Calculated properties

At the HSE level, the point defect Li_{C} in cubic diamond (carbon) (charge -1, spin 1, about Cs symmetry, nucleus: C with 4 C at 1.49 to 1.55 Å, 1.49 Å from the atom with the most spin, mean of 2 alike) shows an isotropic ¹³C hyperfine coupling a of -7.86 MHz, an axial ¹³C hyperfine coupling b (A∥ = a + 2b) of 0.91 MHz, a net spin on the atom (in its Voronoi cell) of -0.001 electrons, a net s spin on the atom (in its PAW sphere) of -0.002 electrons and a net p spin on the atom (in its PAW sphere) of -0.007 electrons.
At the rev-vdW-DF2 level, the reaction Rh(MeCp)(chd)* → Rh(cyclo[CH2CHCHCHCHCH])(MeCp)* + H* on Rh(211) precovered with 7.9 NH per nm² (1.78 nm² cell, chd: 1,3-cyclohexadiene) (remark: this method missed its lab check on clean surfaces' barriers; the barrier may be too low, as DFT didn't follow the whole path; it binds differently on the clean surface; the clean surface's value is doubtful) shows an energy of the transition state less that on the clean surface, both relative to the gas of 4.01 eV.